[HSE06] zinc-blende GaP (F-43m), N on P's site next to a vacancy of Ga, charge -1, spin 1, about C3v symmetry, nucleus: P with 4 Ga at 2.36 to 2.39 Å, 3.93 Å from the atom with the most spin, mean of 6 alike (remark: the isotropic part lacks core polarization): smallest-magnitude principal value of the ³¹P hyperfine tensor = 6.93 MHz, median-magnitude eigenvalue of A(³¹P) = 7.27 MHz, strongest principal phosphorus-31 hyperfine coupling = 30.4 MHz
[DD-PBE0 on HSE06 geometries] alpha-aluminum(III) oxide (#167), point defect Pt_Al, charge 0, spin 1/2, about C1 symmetry, nucleus: Al with 6 O at 1.84 to 1.99 Å, 2.81 Å from the atom with the most spin: e²qQ/h of ²⁷Al = 1.77 MHz, Voronoi spin population of the atom = -0.003 electrons